First-principles data

At the RPBE ΔSCF on r2SCAN+rVV10 geometries level, a surface Mo atom (bonded to 10 Mo, and to 2 Cl and Mo of the adsorbate; 0.3 Å above the adsorbate-free surface's top heavy atom; one of 2 alike) beside reacted MoCl5 (split into ClMo (on Mo) and 4 × Cl (on Mo)) on bare Mo(110) surface (0.89 nm⁻² coverage) (remark: its lab check passed, but had no case like this; other products may be lower) shows an EB(Mo 3d5/2) (EF = 0, calibrated to one experimental line) of 227.86 eV and a XPS chemical shift of Mo 3d5/2 from the substrate component of -0.04 eV.